Simulation summary

The (110) facet of HgSnAs2 (mercury tin arsenide) in I-42d, No. 122 was studied in r2SCAN+rVV10, where its specific surface energy equals 0.59 J m⁻².
Within r2SCAN+rVV10, the (10-10) surface of Co2Ni in P-3m1 is found to have a specific surface energy of 2.96 J m⁻².